Computed values

Q: What does LDA on r2SCAN+rVV10 geometries give for an orthorhombic (Pca2_1) Hf0.5Zr0.5O2(001) ferroelectric capacitor with Mo(110) electrodes at zero bias (8 cation planes thick, ordered alloy, bcc Mo strained to fit the film, abrupt single-domain model, polarization counted from cubic fluorite, polarized from bottom to top, with one added O atom between cation planes 3 and 4 from the bottom, one per 79 Å², neutral cell) (remark: not checked against measurements)?
A: The formation energy of the added O (relative to O2 at 0 K, uncorrected) is 0.90 eV.